Computed values

Calculations on an In atom (neighbours O at 2.12, 2.13, 2.17, 2.17 and 2.32 Å; nearest metal Zn at 2.97 Å; 2.09 Å from the defect) with the most spin in its sphere at an O vacancy (charge +1; the missing O was bonded to 3 In and 1 Zn; nearest metals In at 2.1 Å, Zn at 2.2 Å, In at 2.3 Å, In at 2.5 Å and Ga at 3.3 Å) in amorphous In-Ga-Zn oxide (In:Ga:Zn = 2:1:1) with LAK on r2SCAN geometries (remark: not checked against measurements; a learned potential made the glass; it may ionize in a larger cell; the isotropic part lacks core polarization; this form is never the stable one in HSE06) yield an isotropic ¹¹⁵In hyperfine coupling of 1539 MHz, a principal ¹¹⁵In hyperfine value (smallest in size) of 1492 MHz, a principal ¹¹⁵In hyperfine value (middle in size) of 1493 MHz and a principal ¹¹⁵In hyperfine value (largest in size) of 1633 MHz.

With LAK on r2SCAN geometries, we obtain for an In atom (neighbours O at 2.09, 2.10, 2.19, 2.20 and 2.22 Å; nearest metal Zn at 3.25 Å; 3.51 Å from the defect) at an O vacancy (charge +1; the missing O was bonded to 3 Ga; nearest metals Ga at 1.8 Å, Ga at 2.0 Å, Ga at 2.4 Å, Ga at 2.8 Å and Zn at 3.4 Å) in a-InGaZnO$_4$ cooled at a rate of 3 × 10¹² K/s (remark: not checked against measurements; a learned potential made the glass; the isotropic part lacks core polarization; this form is never the stable one in HSE06) an isotropic ¹¹⁵In hyperfine coupling of -32.1 MHz, a principal ¹¹⁵In hyperfine value (smallest in size) of -31.3 MHz, a principal ¹¹⁵In hyperfine value (middle in size) of -32.1 MHz and a principal ¹¹⁵In hyperfine value (largest in size) of -33.0 MHz.

Calculations on an In atom (neighbours O at 2.03, 2.13, 2.15, 2.17 and 2.24 Å; nearest metal Ga at 3.17 Å; 4.13 Å from the defect) at an O vacancy (charge +1; the missing O was bonded to 1 In, 2 Ga and 1 Zn; nearest metals Ga at 1.9 Å, Zn at 2.0 Å, In at 2.3 Å, Ga at 2.5 Å and Ga at 3.1 Å) in amorphous In-Ga-Zn oxide (In:Ga:Zn = 1:2:1) with r²SCAN (remark: not checked against measurements; a learned potential made the glass; this method's Ga and In couplings were 30 to 70% too small in two measured radicals; the isotropic part lacks core polarization; this form is never the stable one in HSE06) yield an isotropic ¹¹⁵In hyperfine coupling of 145 MHz, a principal ¹¹⁵In hyperfine value (smallest in size) of 143 MHz, a principal ¹¹⁵In hyperfine value (middle in size) of 144 MHz and a principal ¹¹⁵In hyperfine value (largest in size) of 148 MHz.

Calculations on an In atom (neighbours O at 2.08, 2.08, 2.10, 2.10 and 2.19 Å; nearest metal Ga at 2.93 Å; 4.74 Å from the defect) at an O vacancy (charge +1; the missing O was bonded to 1 In and 2 Ga; nearest metals Ga at 1.7 Å, In at 1.9 Å, Ga at 2.6 Å, Ga at 3.3 Å and In at 3.4 Å) in a-InGaO (In:Ga = 1:1) with LAK on r2SCAN geometries (remark: not checked against measurements; a learned potential made the glass; the isotropic part lacks core polarization; this form is never the stable one in HSE06) yield an isotropic ¹¹⁵In hyperfine coupling of 41.1 MHz, a principal ¹¹⁵In hyperfine value (smallest in size) of 38.1 MHz, a principal ¹¹⁵In hyperfine value (middle in size) of 38.5 MHz and a principal ¹¹⁵In hyperfine value (largest in size) of 46.6 MHz.